Calculated properties

The reaction Cl(g) → Cl(surface) on initially bare NiAl(110), after adsorbing 17.3 Cl per nm² (0.92 nm² cell) was studied in r²SCAN+rVV10 (remark: this method missed its lab check; a rebuilt layer, which a real surface needn't reach), where its ΔEr averaged over coverage from 0 to this value equals -3.30 eV.
The reaction HF(g) → HF(surface, split or whole) on hydroxylated α-cristobalite SiO₂(101) with 4.9 single silanols per nm², after adsorption of 3.7 HF per nm² (cell area 1.63 nm²) was studied in rev-vdW-DF2//r²SCAN+rVV10 (remark: not checked against measurements), where its ΔEr averaged over coverage from 0 to this value equals -0.86 eV and its ΔEr averaged over the coverage interval starting at 2.5 nm⁻² and ending at this coverage equals -0.59 eV.